First-principles data

rVV10 gives a neutral Te vacancy (site 2 of 2) in Pt5S5Se3Te2 in P3m1 (45-atom cell) a density of states within about 0.4 eV of the Fermi level of 0.330 states/eV per atom.

r2SCAN gives a neutral oxygen-site vacancy (V$_{\mathrm{O}}$) (5-fold site) in NbCa$_{6}$O$_{8}$ in Fm$\bar{3}$m, No. 225 (30-atom cell) a largest shift of a host atom of 0.111 Å.

r2SCAN gives a manganese dopant on a mercury site (Mn$_{\mathrm{Hg}}$) in zinc blende mercury telluride (1 in 16) a net spin moment of the cell of 4.926 μB and a largest spin moment on one atom of 4.484 μB.

PBEsol+U gives ordered ZnTe$_{0.5}$S$_{0.5}$ in P$\bar{4}$m2, No. 115 (remark: doubtful: it includes the strain energy of another functional's geometry) an energy of mixing from ZnS and ZnTe in the F-43m structure of 62.40 meV/atom.

BEEF-vdW predicts that TiHf$_{6}$C$_{4}$N$_{3}$ in R3m, No. 160 has a density of states within about 0.4 eV of the Fermi level of 0.227 states/eV per atom.

MACE-MPA-0 (machine-learned potential) gives GaFeZr$_{4}$ in P4/mcc, No. 124 an elastic constant C44 of 29.98 GPa, a Poisson's ratio (Hill average) of 0.354, a longitudinal speed of sound in a polycrystal of 4.439 km/s, a transverse speed of sound in a polycrystal of 2.111 km/s and an elastic Debye temperature of 261.8 K.

PBEsol gives a (100)-oriented film of TbIr₂Ge₂ (roughly 8 Å in thickness, outermost Ir sites occupied by Rh) a magnetic moment of 1.18 μB/atom.

HSE06 gives Rb8Ag4As4SeS15 in P1 a lattice constant a of 7.842 Å, a lattice constant b of 11.29 Å and a lattice constant c of 11.60 Å.